First-principles data

With PBEsol, we obtain for orthorhombic CdZn3SeTe3 (space group Amm2, no. 38) a volume of 28 A^3/atom.